First-principles data

Pt4SSe7 (#156), Sb substituting for Pt (site 4 of 4), substituted fraction x = 1/12
functional: r2SCAN+SOC
remark: doubtful: it includes the strain energy of another functional's geometry
ΔE_sub: 1.0 eV

V2TaMoS8 (P-6m2), Sb substituting for S (site 4 of 4), 1 in 24
functional: PET-OMat-S (machine-learned potential)
remark: doubtful: it includes the strain energy of another functional's geometry
ΔE_sub: 2.1 eV

Mg4NiZn (#69), Sn substituting for Zn, substituted fraction x = 1/4
functional: optB88-vdW
remark: doubtful: it includes the strain energy of another functional's geometry
ΔE_sub: 0.0 eV

AgS2 (#9), Te substituting for S (site 4 of 4), substituted fraction x = 1/24
functional: GAM
remark: doubtful: it includes the strain energy of another functional's geometry
ΔE_sub: 0.5 eV

Zn2PN3 (Cmc21), Co substituting for P, 1 in 6
functional: DFT-LDA
remark: doubtful: it includes the strain energy of another functional's geometry
ΔE_sub: 4.8 eV

Ti2CuH2 (#139), Au substituting for Cu, substituted fraction x = 1/5
functional: r2SCAN meta-GGA
ΔE_sub: -0.5 eV

beta-Ga2Se3 (#9), Hg substituting for Ga (site 2 of 2), substituted fraction x = 1/20
functional: r2SCAN+rVV10
remark: doubtful: it includes the strain energy of another functional's geometry
ΔE_sub: 1.9 eV

TaWMoP3 (#146), Ti substituting for Ta, substituted fraction x = 1/4
functional: r2SCAN meta-GGA
ΔE_sub: -0.7 eV

CoSn2 (#140), Zn substituting for Co, substituted fraction x = 1/8
functional: HSE06 hybrid DFT
ΔE_sub: 0.2 eV

minium (Pb3O4), Ge substituting for Pb (6-fold site), substituted fraction x = 1/12
functional: r2SCAN meta-GGA
ΔE_sub: -2.1 eV

TiCrC2 (#194), N substituting for C, substituted fraction x = 1/16
functional: DFT-LDA
remark: doubtful: it includes the strain energy of another functional's geometry
ΔE_sub: -1.9 eV

Mg9Si5 (P63/m), Bi substituting for Si (site 3 of 3), 1 in 10
functional: SevenNet-l3i5 (machine-learned potential)
ΔE_sub: 0.0 eV

Ru3Sn7 (#229), Cu substituting for Sn (7-fold site), substituted fraction x = 1/28
functional: MACE-MPA-0 (machine-learned potential)
ΔE_sub: 1.2 eV

K2CaSnO4 (#10), S substituting for O (next to 1 Ca and 2 Sn), substituted fraction x = 1/16
functional: r2SCAN+D3(BJ)
ΔE_sub: 2.5 eV

SrZn5 (P6/mmm), K substituting for Sr, 1 in 6
functional: DFT (PBEsol)
ΔE_sub: 1.7 eV

InTe (Fm-3m), Lu substituting for In, 1 in 16
functional: r2SCAN meta-GGA
ΔE_sub: -2.2 eV